Computed values

Q: What does DFT-HSE06 give for tetragonal Mo3NbW(100) (I4mm) (11.1 Å film)?
A: The mean density of states in a window of roughly ±0.2 eV centred on EF is 0.629 states/eV per atom.

Q: What does rev-vdW-DF2 give for rhombohedral Br2CaHg(11-20) (R-3m) (18.7 Å film) (remark: doubtful: the result may owe much to the strain of another method's geometry)?
A: The ionization potential (IP) is 4.37 eV.

Q: What does AM05+U give for substitutional Mn on the Ti site in LiNbO3-type MgO3Ti (R3c) (25% Mn)?
A: The total spin magnetic moment of the cell is 3 μ_B and the highest spin magnetic moment among all atomic sites is 3.007 μ_B.

Q: What does r²SCAN+SOC give for the (110) surface of TiNb2Ru3 (P4/mmm) (10.7 Å film)?
A: The mean density of states in a window of roughly ±0.2 eV centred on EF is 0.802 states/eV per atom.

Q: What does DFT-r2SCAN give for substitutional Zn on the Ga site in orthorhombic GaIrSc (Pnma) (1 in 8)?
A: The mean density of states in a window of roughly ±0.4 eV centred on EF is 0.513 states/eV per atom.

Q: What does DFT-PBEsol give for a slab cut parallel to the (11-20) plane of AlBaHSn (about 11 Å thick (on the ordered crystal's own axes), with F for the outermost H)?
A: The electron affinity (EA) is 3.47 eV.

Q: What does EAM (force field) give for Ti2Pt3Cu3 (R32)?
A: The K0 is 174 GPa.

Q: What does PET-OMat-S (machine-learned potential) give for a neutral Sc vacancy in Sc2IrCo (Fm-3m) (32-atom cell, from the pure elements)?
A: The E_f is 3.87 eV.